Simulation summary

Task: estimate the DFT (r2SCAN) result for Ba at the La position in A-lanthanum(III) oxide.
Answer: shortest Ba–O separation, defect charge +1 2.54 Å, displacement of Ba from the lattice site in charge state +1 0.23 Å, shortest Ba–O separation, defect charge -1 2.55 Å and displacement of Ba from the lattice site in charge state -1 0.10 Å